DFT results

Crystal	Space group	Method	Magnetic moment per atom [μ_B/atom]
TiBe6	#139	r²SCAN	0.10
Ta2ReC2	#139	GGA-PBEsol	0.00
InSe	#12	r2SCAN+rVV10	0.00
TiWO4	#14	r²SCAN	0.00